{"formula": "LiCs5S6", "sg": "Amm2", "xc": "DFT-PBE", "electron effective mass [mₑ]": 0.96}
{"formula": "MgLa2TiO6", "sg": "P21/c", "case": "+1.5% biaxial strain in the (001) plane", "xc": "PET-MAD-S 1.6 (machine-learned potential)", "strain energy Es [meV/atom]": 4.578, "average of the two in-plane principal stresses (tension taken as positive) [GPa]": 3.990}